DFT results

* an O vacancy with added S near the interface of amorphous SiO2 on amorphous InGaZnO4 (model 2), 2.3 Å into the amorphous InGaZnO4 from interface 1: DFT-r2SCAN (remark: one site in one model; the defect moves or rebonds away from this site; an unsure charge correction; a lower structure may be missing; not checked against measurements) passivation reaction energy (negative if exothermic) exchanging atoms with orthorhombic S8 (Fermi level at mid-gap of amorphous InGaZnO4) 1.28 eV, passivation reaction energy (negative if exothermic) from H2S, releasing H2 (Fermi level at mid-gap of amorphous InGaZnO4) 1.56 eV
* amorphous SiO2 with 4.1 Si-CH3 per nm², C atom (bonded to 3 H and N; one of 2 alike) of intact adsorbed 1,3-dimethylimidazol-2-ylidene, coverage 0.69 per nm²: r²SCAN ΔSCF on r²SCAN+rVV10 geometries (remark: not checked against measurements; one small patch, and a learned potential made the glass) core-level C 1s binding-energy shift (relative to C bonded to 3 H and N in gaseous IMe) -0.46 eV, initial-state part of the C 1s shift (relative to C bonded to 3 H and N in gaseous IMe) 0.57 eV, final-state (screening) part of the C 1s shift (relative to C bonded to 3 H and N in gaseous IMe) -1.03 eV